Calculated properties

| Crystal | Symmetry | System | Theory | Remark | Result |
|---|---|---|---|---|---|
| single Pd adatom supported on a MoS2 monolayer sheet | - | - | transition-state theory on HSE06//r²SCAN+rVV10 with r²SCAN+rVV10's prefactor | the same calculation in r2SCAN+rVV10 missed its lab check on barriers | adatom hop rate per path along the easy diffusion direction at 25 °C 7.5e+06 s⁻¹; adatom hop rate per path along the easy diffusion direction at 100 °C 1.1e+08 s⁻¹; adatom hop rate per path along the easy diffusion direction at 250 °C 2.2e+09 s⁻¹; adatom hop rate per path along the easy diffusion direction at 400 °C 1.2e+10 s⁻¹ |
| BaPt2Cd4 | P42/mnm | r2SCAN structure | LAK | - | ρλ along the a axis at constant λ 21.5 ×10⁻¹⁶ Ω m²; product of bulk resistivity and electron mean free path for current along c, with constant mean free path 13.4 ×10⁻¹⁶ Ω m²; resistivity-mean free path product ρλ in the constant-λ approximation (from the orientationally averaged conductivity) 17.9 ×10⁻¹⁶ Ω m² |
| rock-salt Al0.75Sc0.25N doped with 4.17 at.% Lu (cation basis) | - | stress-free, one quasi-random Al34Sc12Lu2N48 cell | GGA-PBEsol | not checked against measurements | unit-cell parameter a 4.207 Å |
| reduced-density amorphous InGaZnO4 (ρ = 5.53 g cm⁻³) | - | O atom (bonded to 1 In, 2 Ga and 1 Zn; 3.11 Å from the defect) at interstitial H (charge -1; as H on metal; nearest metals Zn at 1.7 Å, Zn at 1.9 Å, Zn at 2.1 Å, Ga at 2.7 Å and Zn at 2.7 Å) | HSE06 on r²SCAN geometries | such values missed their lab check; a learned potential made the glass; usually not the lowest form at this charge | C_Q(¹⁷O) -2.04 MHz |
| Si(100)-(2×1) with every dimer capped by one OH and one H, the OH groups aligned on one side of the row | - | F atom (bonded to B; one of 3 alike) of intact adsorbed BF3, coverage 0.85 per nm² | PBEsol ΔSCF on r²SCAN+rVV10 geometries | not checked against measurements | F 1s BE shift (reference: F attached to B in BF3 vapor) -4.39 eV |
| surface reaction AlH2Cl_ads → AlH2_ads + Cl_ads on CoAl(110), Al/Co termination | - | - | harmonic transition-state theory on r²SCAN+rVV10//rev-vdW-DF2 | the same calculation in rev-vdW-DF2 missed its lab check on barriers; the slab's lower magnetic state isn't used | log10 kf(200 °C) in s⁻¹ 0.9; log10 kf(300 °C) in s⁻¹ 2.8; log10 kf(400 °C) in s⁻¹ 4.2; log10 of the reverse reaction rate per site in s⁻¹ at unit coverages and 300 °C 8.5; log10 of the reactive sticking coefficient at 300 °C 0.0 |
| gas-phase ion-pair dissociation e⁻ + SbCl2 → SbCl⁺ + Cl⁻ + e⁻ | - | - | B2GP-PLYP-D3(BJ)//ωB97X-D3(BJ) | not checked against measurements | minimum energy thermochemically required for the reaction at 0 K 8.00 eV |
| Ga-Zn-O in the amorphous phase (Ga:Zn at. ratio 5:1) | - | Ga atom (neighbours O at 1.82, 1.87, 1.94 and 1.97 Å; nearest metal Ga at 2.84 Å; 1.64 Å from the defect) at an O vacancy holding one H (charge 0; as H on metal; the missing O was bonded to 3 Ga; nearest metals Ga at 1.6 Å, Ga at 1.7 Å, Ga at 1.9 Å, Zn at 3.2 Å and Ga at 3.3 Å) | r²SCAN | a learned potential made the glass; this form is never the stable one in HSE06 | s-channel spin population in the atom's projector augmented-wave sphere 0.035 electrons; on-site p spin magnetisation within the PAW radius 0.035 electrons; on-site d spin population (PAW sphere) 0.013 electrons |
| CaRh3B2 | P6/mmm | r2SCAN structure | LAK | - | G/A (ballistic) across (0001) 0.395 ×10¹⁵ S/m²; G/A (ballistic) across (10-10) 0.274 ×10¹⁵ S/m²; G/A (ballistic) across (11-20) 0.285 ×10¹⁵ S/m²; G/A (ballistic) across (10-11) 0.369 ×10¹⁵ S/m² |
| monoclinic ZrO2 | P21/c | C on O's site, charge +3, spin 1/2, on the O site with 3 Zr at a mean 2.09 Å, about C1 symmetry | DD-PBE0 on HSE06 geometries | - | total carbon spin population 0.51 electrons; total oxygen spin population 0.29 electrons; total zirconium spin population 0.20 electrons |
| amorphous phase of In-Ga-Zn-O with 3:1:1 cation stoichiometry | - | O atom (bonded to 3 In and 1 Zn at 2.00 to 2.20 Å), defect-free, quenched sample 3 | r²SCAN with semicore states | such values missed their lab check; a learned potential made the glass | C_Q(¹⁷O) 2.21 MHz |
| organosilicate glass (SiCOH) with CH3/Si = 1 (Si22C22O33H66 model) | - | reaction Si-CH3 + HF → Si-F + CH4 of one molecule with one Si-CH3 bond, at one 1.84 Å bond picked as typical, with the attacked Si bonded to 3 O and 1 C, and the leaving C to 3 H and 1 Si at angles of 109°, 111° and 113° to the bond | PBE0-D3(BJ) on r²SCAN+rVV10 geometries | the same calculation in r2SCAN+rVV10 missed its lab check on reaction energies; the glass is a bond-switching model | reaction energy ΔE (from the isolated molecule and bare glass, byproduct released as gas, negative if favorable) -1.44 eV |
| Y–Br bond in gas-phase YBr | - | - | ωB97M-V//ωB97X-D3(BJ) | not checked against measurements; includes a large, rough spin-orbit shift; an atom's spin-orbit lowering may be too small | BDE at 0 K 4.44 eV |
| clean Ge(111)-(2×2) with adatoms | - | reaction BH3(g) → BH2* + H* (dissociative adsorption; BH2 goes to the Ge rest atom and H to the Ge adatom) at an adatom and the nearest rest atom (bare Ge and bare Ge), 1.66 nm² cell | transition-state theory on rev-vdW-DF2//r²SCAN+rVV10 | r2SCAN+rVV10 missed its lab check on barriers; other bonds change too | log10 of the number of barrier crossings per second per free site from the gas at 1 Torr, 300 °C 2.4; log10 of the number of barrier crossings per second per free site from the gas at 1 Torr, 400 °C 2.4; log10 of the number of barrier crossings per second per free site from the gas at 1 Torr, 500 °C 2.4; base-10 logarithm of the rate constant (s⁻¹) at 300 °C, with the adsorbed state as the initial state 2.8; base-10 logarithm of the rate constant (s⁻¹) at 400 °C, with the adsorbed state as the initial state 4.2; base-10 logarithm of the rate constant (s⁻¹) at 500 °C, with the adsorbed state as the initial state 5.2 |
| AlCl3 adsorbed on amorphous SiO2 with 4.1 OH per nm² | - | coverage 0.69 per nm², intact | r²SCAN+rVV10 | this method missed its lab check; one small patch, and a learned potential made the glass; the surface is metastable, as it has a lower form | adsorption energy with respect to 1/2 Al2Cl6(g) -1.14 eV |
| zinc-blende GeSi | - | point defect Sr(Ge) | r²SCAN | - | nearest-neighbour Sr–Si distance, charge state 0 2.80 Å; Sr off-site displacement, q = 0 1.28 Å; nearest-neighbour Sr–Si distance, charge state -1 2.81 Å; Sr off-site displacement, q = -1 1.24 Å; nearest-neighbour Sr–Si distance, charge state -2 2.79 Å; Sr off-site displacement, q = -2 1.21 Å |